Simulation summary

Q: What does r²SCAN+rVV10 give for Cs2SiSe3 (space group C2/m, No. 12)?
A: The electron effective mass at 19° from [101] is 0.83 m0, the electron effective mass along the b axis is 1.6 m0 and the electron effective mass at 2° from [10−1] is 3.4 m0.

Task: estimate the r²SCAN+rVV10 result for cubic CsPbCl3 (space group Pm-3m, No. 221).
Answer: n-type DOS effective mass 0.93 m0, N_c at 300 K 2.3e+19 cm^-3, ΔE to next CB 0.00 eV, hole effective mass m_h* 0.21 m0, density of states effective mass of holes 0.20 m0 and effective valence band density of states (300 K) 2.3e+18 cm^-3